At the r2SCAN+rVV10 level, LaAl3Te6 (C2/c) shows a cell volume per atom of 33.1 Å3/atom.
At the GGA-PBEsol level, ThZr5Ni2 (Amm2) shows a modulus of rigidity of 28 GPa and a modulus of elasticity in tension of 78 GPa.
At the r2SCAN+rVV10 level, tetragonal ZnV2OTe2 (I-4m2) shows a cell volume per atom of 20.5 Å3/atom.
At the r2SCAN+rVV10 level, monoclinic SbAsSe4 (P21) shows a cell volume per atom of 27.0 Å3/atom.